Simulation summary

PET-OMat-S (machine-learned potential) predicts that Mn6SnBi (P-6m2) (-3% biaxial strain in the (11-20) plane) has a volume of 13.4 Å^3/atom. PET-OMat-S (machine-learned potential) predicts that PdCoOS (R3m, no. 160) (+2.4% uniaxial strain parallel to [0001]) has a volume of 13.4 Å^3/atom. rev-vdW-DF2 gives Sn₃S₂Se (C2/m, no. 12) (-1% uniaxial strain parallel to [001]) a volume of 25.0 Å^3/atom. DFT (PBEsol) predicts that Sn3SeTe2 (P-3m1) (+2.4% biaxial strain in the (0001) plane) has a volume of 30.0 Å^3/atom.